First-principles data

## Mg2Cd3Se3Te2 (space group R3m)
LDA results
remark: doubtful: it includes the strain energy of another functional's geometry
ΔH_f: -0.68 eV/atom